First-principles data

- the reactant complex of the gas-phase protolysis ScBrF2 + HF → ScF3 + HBr, singlet: ωB97X-D3(BJ) Sc-Br distance (bond that the reaction breaks) 2.53 Å, Sc-Br Mayer bond order (bond that the reaction breaks) 0.79, H-F distance (bond that the reaction breaks) 0.97 Å, H-F Mayer bond order (bond that the reaction breaks) 0.80, Sc-F distance (bond that the reaction forms) 2.20 Å, Sc-F Mayer bond order (bond that the reaction forms) 0.29